SiMe3(NMe2) adsorbed on bare β-Ga2O3(010) (coverage 0.73 per nm², intact) was studied in ωB97M-V//r²SCAN+rVV10 (remark: not checked against measurements; the surface is metastable, as it has a lower form), where its Ead (negative values indicate attraction to the surface) equals -2.11 eV.